We ran HSE on interstitial O near SiO₂ on the (0001) and (000-1) faces of 4H-SiC (4.9 Å into the 4H-SiC from interface 2, the C face, (000-1), of 4H-SiC against SiO2, bonded to 1 C + 2 Si at charge +2, bonded to 3 Si at charge -2) (remark: one site in one model; this method missed its lab check) and found that its transition level above valence band of 4H-SiC (+1/0) is 0.15 eV, its transition level below conduction band of 4H-SiC (+1/0) is 2.99 eV, its transition level above valence band of amorphous SiO2 (+1/0) is 2.57 eV, its transition level below conduction band of amorphous SiO2 (+1/0) is 4.90 eV, its transition level above valence band of 4H-SiC (0/-2) is 2.80 eV and its transition level below conduction band of 4H-SiC (0/-2) is 0.33 eV.